1. ruthenium(0001) carrying a quarter monolayer of oxygen in hcp hollows, (2×2), band of the symmetric N-C stretch of CH3 bonded to N (4 modes per cell) at the reacting site after the step Ti(NMe2)4 → Ti(NMe2)3* + NMe2*, cell area 1.0 nm²: rev-vdW-DF2 (remark: the product may have lower forms) mean length of the stretching bonds 1.462 Å
2. gaseous GaF(OH)2, name: fluorodihydroxogallium: G0W0@ωB97X-D3(BJ)//ωB97X-D3(BJ) binding energy of occupied level 1 (counted from the highest, with levels of like energy grouped) 12.3 eV
3. amorphous Ga-Zn-O with Ga:Zn = 1:2, Zn atom (bonded to 5 O; to 4 O without the defect; 3.50 Å from the defect) at an O vacancy holding one H (charge -1; as H on metal; the missing O was bonded to 1 Ga and 3 Zn; nearest metals Ga at 1.8 Å, Zn at 2.1 Å, Zn at 2.2 Å, Zn at 2.8 Å and Zn at 3.2 Å): r²SCAN (remark: not checked against measurements; a learned potential made the glass; metals trap two of the electrons, and in HSE06 such forms are almost never as stable as charge +1; without the cell's charged background, about 0.2 eV higher per unit of positive charge; with the core hole its sign may differ) initial-state Zn 1s binding-energy shift (relative to its element's mean in the defect-free film) -0.10 eV, initial-state Zn 1s binding-energy shift (relative to the same atom without the defect) -0.14 eV
4. wurtzite GaN in P63mc, Fe on Ga's site next to P on N's site, charge -1, spin 2, about Cs symmetry, nucleus: Ga with 3 N at 1.95 Å and 1 P at 2.20 Å, 3.75 Å from the atom with the most spin: DD-PBE0 on HSE06 geometries quadrupole coupling eQVzz/h of ⁶⁹Ga -11.1 MHz, net spin on the atom (in its Voronoi cell) 0.006 electrons
5. amorphous Ga-Zn oxide (Ga:Zn = 5:1), Ga atom (bonded to 4 O; 3.03 Å from the defect) at interstitial H (charge +1; as a hydroxyl; nearest metals Ga at 2.4 Å, Ga at 2.5 Å, Ga at 2.9 Å, Ga at 3.0 Å and Ga at 3.0 Å): r²SCAN (remark: not checked against measurements; a learned potential made the glass; without the cell's charged background, about 0.2 eV higher per unit of positive charge; with the core hole its sign may differ) initial-state Ga 1s binding-energy shift (relative to its element's mean in the defect-free film) 0.41 eV, initial-state Ga 1s binding-energy shift (relative to the same atom without the defect) 0.27 eV
6. protolysis of Nb(N(CH3)2)5 by HCOOH in the gas phase, giving Nb(N(CH3)2)4(HCOO) and HN(CH3)2: PW6B95-D3(BJ)//ωB97X-D3(BJ) (remark: the same calculation in ωB97M-V missed its lab check on transition metals' reaction enthalpies) reaction enthalpy at 298 K -94.4 kJ/mol
7. diamond cubic Si in Fd-3m, Pt–Na defect pair (Pt_Si–Na_i), charge 0, spin 1/2, about C1 symmetry, nucleus: Pt with 4 Si at 2.32 to 2.38 Å and 1 Na at 2.67 Å, part of the defect and with the most spin: HSE06 (remark: transition-metal guests' couplings missed their lab check; the ground state is unsure; the orbital term is left out, and may be large) axial ¹⁹⁵Pt hyperfine coupling b (A∥ = a + 2b) 244 MHz
8. 4H-SiC(0001):H (1 ML H on the top Si layer) after substitution of 9.2 H nm⁻² by Cl, reaction H(surface) + HCl(g) → Cl(surface) + H2(g), 0.98 nm² surface cell: HSE06//r2SCAN+rVV10 (remark: r2SCAN+rVV10 missed its lab check on metals; a rebuilt layer, which a real surface needn't reach; on the hexagonally stacked one of this polytype's two terraces) mean reaction energy (from zero up to this coverage) -0.40 eV, mean reaction energy (from 6.1 per nm² up to this coverage) -0.02 eV
9. In-Ga-Zn oxide (amorphous, 2:1:1 metal atomic ratio), O atom (of a hydroxyl; neighbours Ga at 1.88 Å (which has 4 O), Ga at 1.92 Å (5 O); H at 0.981 Å; 0.98 Å from the defect) at interstitial H (charge +1; as a hydroxyl; nearest metals Ga at 2.4 Å, Ga at 2.6 Å, Ga at 2.8 Å, In at 3.1 Å and Zn at 3.1 Å): r2SCAN ΔSCF (remark: a learned potential made the glass; without the cell's charged background, about 0.2 eV higher per unit of positive charge) core-level O 1s binding-energy shift (relative to its element's mean in the defect-free film) 2.16 eV
10. bilayer of GaSe-type GaInS2 (S-In-Ga-S from the bottom) on PtSe2 sliding from AbC AccA to AbC BaaB stacking, stacking notation starts at the bottom, capitals mark anions, common in-plane lattice imposed on the layers: LDA (remark: not checked against measurements) lattice constant 3.669 Å, change in the electrostatic potential step (vacuum above minus below) -113.0 mV, switchable 2D polarization (half the magnitude of the change in the vertical dipole per area) 0.500 pC/m, sliding barrier (out of AbC AccA stacking) 22.02 meV per unit cell, sliding barrier per area (out of AbC AccA stacking) 1.889 meV/Å², sliding barrier (out of AbC BaaB stacking) 20.10 meV per unit cell
11. reaction PtF6* → PtF5* + F* on Si-terminated PtSi(011) (axes b < a < c) precovered with 5.1 F per nm², surface cell area 1.58 nm²: r2SCAN+rVV10//rev-vdW-DF2 (remark: the same calculation in rev-vdW-DF2 missed its lab check on clean surfaces' barriers; the barrier may be too high, as the path starts above the reactants' lowest state; the surface itself rearranges; the layer rearranges into a higher form than its reference, and a lower one may exist; a lower path, on which other bonds change too, may exist; further bonds break past the saddle) energy of the transition state less that on the clean surface, both relative to the gas 3.04 eV
12. HfO4Si in I41/amd, Ti–vacancy defect pair (Ti_Hf–V_O), charge -1, spin 1/2, about Cs symmetry, nucleus: O with 1 Si at 1.62 Å, 1 Hf at 2.09 Å and 1 Ti at 2.24 Å, 2.24 Å from the atom with the most spin, mean of 2 alike: PBEsol on HSE06 geometries isotropic ¹⁷O hyperfine coupling a 1.65 MHz, axial ¹⁷O hyperfine coupling b (A∥ = a + 2b) -0.82 MHz, quadrupole coupling eQVzz/h of ¹⁷O -2.44 MHz, net spin on the atom (in its Voronoi cell) 0.002 electrons
13. amorphous Mo36Si24C40, melt-quenched: r2SCAN on PBEsol geometries (remark: some light atoms bonded to each other; a learned potential made the glass) density of states at the Fermi level 0.37 states/(eV atom)
14. the aqueous cleavage of the Si-O bond of Si(OH)3-OSiH3 (a cluster model of SiO2) by H3PO4, 2 further explicit waters, etchant at 1 mol/L, associative path: PBE0-D3(BJ)/SMD//B3LYP-D4 (remark: this method missed its lab check) Gibbs energy of the reactant complex relative to the separated reactants (25 °C) 11.1 kJ/mol, Gibbs energy of the first intermediate relative to the separated reactants (adduct, 25 °C) 34.3 kJ/mol, Gibbs energy of the second transition state relative to the separated reactants (H transfer, 25 °C) 62.4 kJ/mol, Gibbs energy of the third transition state relative to the separated reactants (Si-O breaks, 25 °C) 62.1 kJ/mol, Gibbs energy of the product complex relative to the separated reactants (25 °C) 15.3 kJ/mol
15. amorphous In-Ga-Zn oxide (In:Ga:Zn = 10:1:1), O atom (bonded to 3 In and 1 Ga at 1.86 to 2.41 Å), defect-free, quenched sample 5: HSE06 on r2SCAN geometries (remark: such values missed their lab check; a learned potential made the glass) quadrupole coupling C_Q of ¹⁷O 4.01 MHz
16. tetragonal GeO2, Ge-site Ru: r²SCAN (remark: this charge state isn't settled) Bader charge of the Ru atom (defect charge +1) 2.23 e
17. cassiterite (O2Sn), O-site C, charge -1, C2v symmetry, local vibrational mode: the only one, mainly a stretch of Sn-C: r²SCAN share of the mode's kinetic energy (on the defect's C) 0.90, share of the mode's kinetic energy (on a Sn 2.06 Å from the defect's C) 0.02, angle of the motion from the c axis (for the defect's C) 89 degrees
18. the reaction CH2NH2* → CHNH2* + H* on Ni/Si-terminated NiSi(010) (axes b < a < c): optB88-vdW//rev-vdW-DF2 (remark: not checked against measurements) reaction energy (each species adsorbed separately) 0.28 eV
19. a-HfO2/a-Al2O3 stack, O vacancy with added H (charge +1; 0.5 Å into the amorphous HfO2 from the interface; nearest its centre are H at 0.0 Å, Hf at 1.9 Å and O at 2.7 Å) in a stack: PBEsol on HSE06 geometries (remark: atoms' shifts narrowly missed their lab check; one small model of the interface; includes a wider rearrangement of the stack; atoms move off their sites) initial-state Hf 4f binding-energy shift caused by the defect (one atom 1.9 Å from the defect's centre) -0.05 eV, initial-state O 1s binding-energy shift caused by the defect (one atom 2.7 Å from the defect's centre, the 3rd highest in value of 3 sorts there) -0.58 eV, initial-state O 1s binding-energy shift caused by the defect (one atom 2.7 Å from the defect's centre, the 2nd highest in value of 3 sorts there) 0.11 eV, initial-state O 1s binding-energy shift caused by the defect (one atom 2.7 Å from the defect's centre, the highest in value of 3 sorts there) 0.23 eV, initial-state O 1s binding-energy shift caused by the defect (one atom 2.8 Å from the defect's centre, the lower in value of 2 sorts there) 0.29 eV, initial-state O 1s binding-energy shift caused by the defect (one atom 2.8 Å from the defect's centre, the higher in value of 2 sorts there) 0.46 eV
20. HfO4Zr in Pc, C–Y defect pair (C_O–Y_Zr), polar orthorhombic phase, Hf and Zr in alternate (001) planes, charge -1, on the O site with 2 Hf at 2.13 to 2.25 Å and 2 Zr at 2.13 to 2.26 Å, atom: O with 1 Hf at 2.05 Å, 1 Zr at 2.08 Å and 1 Y at 2.21 Å, 2.2 Å from the defect: PBEsol ΔSCF on r2SCAN geometries (remark: such values missed their lab check) core-level O 1s binding-energy shift (relative to the same site in the perfect crystal) -0.50 eV, core-level O 1s binding-energy shift (relative to the mean over O's sites in the perfect crystal) -0.72 eV
21. an O vacancy near the interface of monoclinic ZrO2(001) on amorphous SiO2, 0.8 Å into the monoclinic ZrO2 from interface 2, at a site bonded to 2 Zr: HSE06 (remark: one site in one model; this method missed its lab check) transition level above valence band of amorphous SiO2 (+1/0) 5.00 eV, transition level below conduction band of amorphous SiO2 (+1/0) 2.47 eV, transition level above valence band of monoclinic ZrO2 (0/-1) 5.07 eV, transition level below conduction band of monoclinic ZrO2 (0/-1) 0.14 eV, transition level above valence band of amorphous SiO2 (0/-1) 5.69 eV, transition level below conduction band of amorphous SiO2 (0/-1) 1.78 eV
22. the reaction RhCl(PF3)2* → RhCl(PF3)* + PF3* on Rh(111) precovered with 7.6 CO per nm², 1.57 nm² cell: harmonic transition-state theory on optB88-vdW//rev-vdW-DF2 (remark: the same calculation in rev-vdW-DF2 missed its lab check on clean surfaces' barriers; the barrier may be too high, as the path starts above the reactants' lowest state; an earlier saddle may be higher; may be too fast, as any rise to the separated fragments isn't counted) log10 of the forward rate constant in s⁻¹ (200 °C) 7.1, log10 of the forward rate constant in s⁻¹ (300 °C) 8.0, log10 of the forward rate constant in s⁻¹ (400 °C) 8.7, log10 of the reaction probability per collision from the gas (300 °C, if the layer doesn't block it) 0.0
23. β-Si3N4(0001) with 6.0 NH2 and 6.0 NH per nm², band of the skeletal bend at Si bonded to C, N and two O (mixed with the Si-C stretch of C bonded to two C and Si; the highest in wavenumber of 3 such; one mode per cell) at the reacting site after the step N-H* + SiPh(OMe)3 → N-SiPh(OMe)2* + MeOH, 1.5 nm² cell: rev-vdW-DF2 (remark: not checked against measurements; the product may have lower forms) infrared intensity (per cell, field normal to the surface) 7.6 km/mol
24. Ni in Fm-3m, kink in the A step (close-packed, with a square microfacet) on the (111) surface, from the unreconstructed (9 7 13) vicinal surface, kink spacing 6.1 Å, terrace width 8.2 Å: LDA on rescaled PBEsol geometries (remark: the same calculation in r2SCAN+rVV10 missed its lab check) kink formation energy 200 meV, mean distance between thermal kinks (estimated at 25 °C for independent kinks) 300 nm, mean distance between thermal kinks (estimated at 200 °C for independent kinks) 17 nm, mean distance between thermal kinks (estimated at 400 °C for independent kinks) 4.1 nm